According to MACE-MPA-0+D3(BJ) (machine-learned potential), trigonal silicon diselenide (space group P-3m1) (biaxially strained by +1.5% in the (0001) plane) has an energy relative to the unstrained cell of 5.423 meV/atom and a mean in-plane stress, positive in tension of 2.709 GPa. At the r2SCAN level, RbLiHgTe2 (space group I-4m2) shows a mean electron effective mass of 0.14 m_e.